Calculated properties

Compound & Symmetry & System & Theory & Result \\
\hline
triclinic Ta₂Ti₈C₅ & P1̄ & - & PBEsol & lattice constant a 3.057 Å; lattice constant b 5.921 Å; lattice constant c 11.05 Å \\
SrNi2Si2N & I4/mmm & Ba substituting for Sr, 1 in 5 & r2SCAN & lattice constant a 3.860 Å; lattice constant c 11.79 Å; mean distance from the doped site to its 4 nearest neighbours 2.822 Å; change in volume per atom 1.445 % \\
tetragonal NiCo₃Si₈ & P4/mmm & Fe-for-Co substitution (FeCo) (site 1 of 2), 1 of 12 replaced & r2SCAN & lattice constant a 3.762 Å; lattice constant c 10.67 Å; mean distance from the doped site to its 8 nearest neighbours 2.293 Å; change in volume per atom 0.102 % \\
Ir2Si & Pnma & Sb substituting for Ir (site 1 of 2), 1 in 16 & r2SCAN & lattice constant a 5.389 Å; lattice constant b 3.988 Å; lattice constant c 7.726 Å; mean distance from the doped site to its 13 nearest neighbours 2.809 Å; change in volume per atom 2.873 % \\